Computed values

When W2RuCu (Cmmm) (on the lattice of W2RuPt) is calculated with HISS (remark: doubtful), the average electron speed at the Fermi level is 6.500 10⁵ m/s.
When Nb3Zn intermetallic (Pm-3m) is calculated with PBEsol (remark: doubtful), the average electron speed at the Fermi level is 3.603 10⁵ m/s.
When hcp Ir is calculated with WC (remark: doubtful), the average electron speed at the Fermi level is 5.275 10⁵ m/s.
We ran OFR2 on rubidium cobalt selenide (RbCoSe2) (I-4m2) (remark: doubtful) and found that its average electron speed at the Fermi level is 3.126 10⁵ m/s.
We ran r2SCAN-L on PtCu3 intermetallic (Pm-3m) ((001) in-plane biaxial strain of +1.2%) (remark: doubtful) and found that its average electron speed at the Fermi level is 5.838 10⁵ m/s.
When Zr3Zn (Pm-3m) is calculated with SG4 (remark: doubtful), the average electron speed at the Fermi level is 2.788 10⁵ m/s.
We ran optB88-vdW on lanthanum copper arsenide (LaCuAs2) (R-3m) (remark: doubtful) and found that its average electron speed at the Fermi level is 5.150 10⁵ m/s.
We ran MS-B86bl on hafnium silicide (Hf3Si) (Pm-3m) and found that its average electron speed at the Fermi level is 3.733 10⁵ m/s.
We ran PBEsol on RhPt3 (Pm-3m) (remark: doubtful) and found that its average electron speed at the Fermi level is 3.204 10⁵ m/s.
We ran vdW-DF2 on MoAl intermetallic (Fd-3m) (remark: doubtful) and found that its average electron speed at the Fermi level is 4.662 10⁵ m/s.
When CuAgZnIn intermetallic (F-43m) is calculated with r2SCAN+SOC (remark: doubtful), the average electron speed at the Fermi level is 15.61 10⁵ m/s.
When TaPt intermetallic (Pmma) is calculated with r2SCAN, the average electron speed at the Fermi level is 4.051 10⁵ m/s.
We ran MS0 on Re2Al (I4/mmm) (remark: doubtful) and found that its average electron speed at the Fermi level is 4.939 10⁵ m/s.
We ran MN15-L on Cu3Au-type VPt3 (uniaxial [111] strain of +2%, laterally clamped) (remark: doubtful) and found that its average electron speed at the Fermi level is 2.922 10⁵ m/s.
We ran PBEsol on CaTiPd2 intermetallic (P4/mmm) (keeping the CaTiNi2 lattice) (remark: doubtful) and found that its average electron speed at the Fermi level is 2.907 10⁵ m/s.
We ran N12 on FePdPt2 intermetallic (P4/mmm) (remark: doubtful) and found that its average electron speed at the Fermi level is 2.659 10⁵ m/s and its spin polarization around the Fermi energy is -51.59 %.
When Ba2IrCu intermetallic (R3m) ((0001) plane strained biaxially by +1.5%, remaining dimensions unchanged) is calculated with HSE06 (remark: doubtful), the average electron speed at the Fermi level is 3.122 10⁵ m/s.
When Lu2RhNi (P4/mmm) is calculated with MS-PBEl, the average electron speed at the Fermi level is 5.635 10⁵ m/s.
When Au2MgZn intermetallic (P4/mmm) is calculated with r2SCAN (remark: doubtful), the average electron speed at the Fermi level is 13.24 10⁵ m/s.
When LaHf2Ni intermetallic (P4/mmm) is calculated with vdW-DF-cx (remark: doubtful), the average electron speed at the Fermi level is 2.716 10⁵ m/s.
We ran PBEsol+SOC on AlSbAs2 (Cm) (remark: doubtful) and found that its average electron speed at the Fermi level is 10.32 10⁵ m/s.
When hafnium niobium carbide (HfNbC2) (R-3m) ((11-20) in-plane biaxial strain of +3%) is calculated with HSE06, the average electron speed at the Fermi level is 7.197 10⁵ m/s.
When Sr2NiCu intermetallic (R3m) is calculated with r2SCAN (remark: doubtful), the average electron speed at the Fermi level is 4.022 10⁵ m/s, the unscreened plasma frequency along c is 3.783 eV and the product of resistivity and electron mean free path along the c direction is 20.34 10⁻¹⁶ Ω m².
When Sc2RuPd intermetallic (P4/mmm) (keeping the Sc2RuNi lattice) is calculated with HSE06 (remark: doubtful), the average electron speed at the Fermi level is 7.130 10⁵ m/s.